1. amorphous HfO₂ surface with 6.7 F atoms per nm², tetrakis(dimethylamido)hafnium adsorbed, 1.19 nm² cell, gas at 10 Pa: transition-state theory on ωB97M-V//r2SCAN+rVV10 (remark: not checked against measurements; one patch of a glass that a learned potential made; the slab has a lower form) log10 of the equilibrium fractional coverage by the intact molecule, ignoring reactions (250 °C) 0.0
2. bare TiN(100), reaction [C6H6N]* + RuCpEt(CO)2 → [C6H6N]Ru(C5H5)Et(CO)* + CO (RuCpEt(CO)2 = dicarbonyl(cyclopentadienyl)(ethyl)ruthenium) at a full inhibitor layer of aniline (bound by aniline → C6H6N* + ½ H2; 4.5 per nm²), less one molecule per cell,, 1.78 nm² cell, gas at 10 Pa: transition-state theory on rev-vdW-DF2//r2SCAN+rVV10 (remark: not checked against measurements; from a constrained structure, not a true saddle; the final products' energy is unknown; with estimated vibrations) log10 of the net rate per site in s⁻¹, ignoring competing reactions (150 °C) -34.4, log10 of the net rate per site in s⁻¹, ignoring competing reactions (250 °C) -28.2, log10 of the net rate per site in s⁻¹, ignoring competing reactions (350 °C) -24.0